Computed values

r2SCAN+SOC predicts that rhombohedral Y2AsTe (R3m) has an E_form of -1.73 eV per atom.
SCAN+rVV10 predicts that Ti3Ag5 (Amm2) has a total magnetic moment per atom of 0.43 μB/atom.
MN12-SX predicts that trigonal AlB2N3 (P3m1) (under an applied pressure of 5 GPa) has a theoretical bandgap of 4.61 eV.
GGA-PBEsol gives cubic Ge5SiN8 (F-43m) a stiffness matrix element C44 of 235.9 GPa, a Poisson's ratio (Voigt–Reuss–Hill average) of 0.207, a Vickers hardness (empirical model) of 27.25 GPa, a polycrystalline longitudinal elastic wave velocity vl of 8.893 km/s, an isotropic aggregate VS of 5.407 km/s and a θD from elastic constants of 834.7 K.
AFQMC predicts that zinc-blende SrO (F-43m) has a cohesive energy Ec of 4.968 eV per atom. In experiments on SrO (Fm-3m), the cohesive energy is 5.2 eV per atom (atomization enthalpy at 298 K, from measured heats, thermochemical cycle).
r²SCAN predicts that tetragonal SrAlSi (strontium aluminum silicide) (I41md) has a ρab (phonon-limited, 300 K) of 66.34 μΩ-cm, a c-axis ρe-ph at room temperature of 80.10 μΩ-cm, an electron-phonon mass enhancement parameter λ of 0.822 and an electron MFP at room temperature of 3.057 nm.
PET-OMAD-S (machine-learned potential) predicts that rhombohedral CdHg2Zn2Se5 (cadmium mercury zinc selenide) (R3m) has a mean atomic volume of 26.0 A^3/atom.
r2SCAN+D3(BJ) predicts that orthorhombic Al5Ge (aluminum germanide) (Cmmm) has an E_form of 0.10 eV per atom.
HSE12 predicts that Ruddlesden–Popper Ba3Hf2S7 (I4/mmm) has a theoretical lowest direct bandgap of 2.146 eV.
HSE06 predicts that monoclinic Cs2AcLaS3O (Pm) has a theoretical bandgap of 3.35 eV.
PET-OMat-S (machine-learned potential) gives tetragonal Pt-Ni-Cu compound PtNiCu2 (P4/mmm) a bulk modulus B of 180 GPa.
HSE06 gives B19 WIr a DOS near EF (about ±0.2 eV) of 0.490 states/eV per atom and an average vF of 6.427 10⁵ m/s.